Computed values

Ba5Ta4O15 (P-3m1), Ta vacancy, site 2d at 1/3 2/3 0.9, in the growth that favours it most | r2SCAN with HSE06 band edges (remark: further charges may be stable) | defect formation energy at the valence band maximum (q = +1) 4.64 eV | defect formation energy at the valence band maximum (q = 0) 5.33 eV | defect formation energy at the valence band maximum (q = -1) 6.77 eV | defect formation energy at the valence band maximum (q = -2) 8.09 eV | defect formation energy at the valence band maximum (q = -3) 10.13 eV | defect formation energy at the valence band maximum (q = -5) 12.39 eV
TaScGe(100) slab (P4/nmm, no. 129), terminated by TaScGe over TaScGe | r2SCAN | surface energy γ 2.07 J/m^2
NiMnSe2O8(10-12) slab (P-3m1, no. 164), terminated by O over 2 O, from the bulk band edges | HSE06 | CBM depth below vacuum 4.73 eV
chalcopyrite MgSiAs2 (I-42d) | r2SCAN with HSE06 band edges | p-type pinning level above the valence band edge 0.02 eV | n-type pinning energy below the conduction band minimum 0.07 eV
Sn2Ba(01-11) slab (P-3m1, no. 164), terminated by Sn over Ba | r2SCAN | outward relaxation of surface Sn atoms relative to the slab center 0.12 Å
2H-SiC (P63mc), C on Si's site, in the growth that favours it most | r2SCAN with HSE06 band edges | defect formation energy at the valence band maximum (q = 0) 3.27 eV | defect formation energy at the valence band maximum (q = -1) 7.00 eV | defect formation energy at the valence band maximum (q = -2) 10.47 eV
YTa3O9 (P21/m), O vacancy, site 2e at 0.1 0.25 0.98 | DD-RSH-CAM (remark: further charges may be stable; By its imaginary polar vibration the perfect crystal would distort at 0 K, and these numbers are for the undistorted form) | trap level E_t − E_v (+2/+1) 5.60 eV | trap depth E_c − E_t (+2/+1) 0.38 eV
Mn2UGe2(001) slab (I4/mmm, no. 139), terminated by half a plane of U over Ge | r2SCAN | scalar surface stress ½ Tr f (positive if tensile) 0.1 N/m
Nb3Te4 (P6_3/m, no. 176), neutral Te vacancy, under tellurium-rich conditions, on the 2c site at fractional coordinates 1/3, 2/3, 0.25 | r2SCAN+rVV10 | E_f 3.03 eV
NaSbAt4 (C2/m, no. 12) | r2SCAN+rVV10 | minimum antimony–astatine bond distance d_min 3.10 Å | minimum sodium–astatine bond distance d_min 3.20 Å
RhSF (P3m1, no. 156), Rh vacancy, in the growth limit that most favours this defect | r2SCAN+rVV10 with HSE06 band edges (remark: further charges may be stable) | defect formation energy E^f for a mid-gap Fermi level 2.02 eV
AuAsO4 (C2/c), Ge on As's site | HSE06 (remark: further charges may be stable) | trap level E_t − E_v (0/−1) 1.12 eV | trap depth E_c − E_t (0/−1) 2.59 eV
zinc-blende SiGe (F-43m, no. 216), B-Sn pair (B_Si–Sn_Ge), ordered alloy | HSE06 (remark: B_Si–Sn_Ge(-1) can rearrange into a lower defect; B_Si(-1) can rearrange into a lower defect; Sn_Ge(0) can rearrange into a lower defect) | association energy (positive = bound) for E_F at the VBM 0.16 eV | association energy (positive = bound) for E_F at midgap 0.16 eV | association energy (positive = bound) for E_F at the CBM 0.16 eV | association energy (positive = bound) for neutral defects 0.16 eV
calcium metatantalate (Pnma, no. 62), Ca vacancy (V_Ca) diffusion, ion charge: 2, path: the easiest | r2SCAN on a learned potential's paths | migration energy ΔE_m 3.06 eV
monoclinic WCaSr2O6, Pm substitutional on Ca | r2SCAN with HSE06 band edges (remark: further charges may be stable) | zero-phonon line for hole capture in charge state 0 4.03 eV | reorganisation energy λ for hole capture by a centre of charge 0 0.83 eV | average phonon energy for hole capture in charge state 0 82 meV | lower bound on the Huang–Rhys factor S for hole capture in charge state 0 10.2 | classical energy barrier for hole capture by multiphonon emission at charge 0 3.07 eV | peak emission energy E_em for hole capture at charge 0 (if radiative) 3.20 eV
Zn3In2Se6 (R3), F on Se's site, site 9b at 0.04 0.37 0.46 | HSE06 | trap level E_t − E_v (+1/−1) 1.32 eV | trap depth E_c − E_t (+1/−1) 0.56 eV
InGeTe3 (R-3), I on Te's site, in the growth that favours it most | r2SCAN+rVV10 with HSE06 band edges | defect formation energy at the valence band maximum (q = +1) 0.18 eV | defect formation energy at the valence band maximum (q = 0) 1.32 eV | defect formation energy at the valence band maximum (q = -1) 2.51 eV
NaCaSiO4H (P2_1, no. 4), F substitutional on O, 2a position with (x, y, z) = (0.18, 0.0, 0.8) | r2SCAN with HSE06 band edges | trap level E_t − E_v (+1/−1) 4.20 eV | trap depth E_c − E_t (+1/−1) 2.10 eV
dysprosium sesquioxide (Ia-3, no. 206), Al substitutional on Dy, 8a position with (x, y, z) = (0, 0, 0) | DD-RSH-CAM (remark: further charges may be stable; 4f levels left out) | trap level E_t − E_v (0/−2) 6.19 eV | trap depth E_c − E_t (0/−2) 0.72 eV
SnZnZr6(100) slab (Pm-3, no. 200), terminated by half a plane of Zr over Zr2Zn | r2SCAN | WF 3.56 eV
WFeN2(10-10) slab (P6_3/mmc, no. 194), terminated by N over FeW | r2SCAN | local moment on the iron atoms nearest the surface 3.30 Bohr magnetons
CdMg2S3 (Fdd2, no. 43), Mg vacancy, 8a site at x = 0, y = 0, z = 0, growth conditions giving the lowest defect formation energy | r2SCAN with HSE06 band edges (remark: further charges may be stable) | defect formation energy at the valence band maximum (q = -2) 6.01 eV
bixbyite yttrium sesquioxide, interstitial S diffusion, -2 charge state | r2SCAN (remark: In r2SCAN a form with the displaced host atom further from the guest, or the host further rearranged, lies up to 1.1 eV below the lowest compact form; this method missed its lab check) | 3D migration barrier 1.69 eV
AgLaOTe (P4/nmm, no. 129), Ag vacancy | DD-RSH-CAM | trap level E_t − E_v (0/−1) 0.03 eV | trap depth E_c − E_t (0/−1) 2.67 eV